DFT results

Crystal & System & Theory & Result \\
\hline
the second intermediate in the aqueous cleavage of the In-P bond of In(OH)2(H2O)-PH2 (a cluster model of InP) by HF & 6 further explicit waters, etchant at 1 mol/L, a path on which the metal first binds the new group; at this point: with the bond whole and a new group other than water on the metal & B3LYP-D4/C-PCM & In-P distance (bond to the leaving group) 2.746 Å; In-F distance (new bond) 2.124 Å; angle between the new bond and the bond to the leaving group 93 degrees \\
first intermediate in the aqueous oxidation of the In-P bond of In(OH)$_2$(H$_2$O)-PH$_2$ (a cluster model of InP) by H$_2$O$_2$ & 2 further explicit waters, etchant at 1 mol/L, multistep oxidation; at this point: with the bond whole and no new group other than water on the metal after the oxidant has split & B3LYP-D4/C-PCM & In-P distance (bond to the leaving group) 2.549 Å \\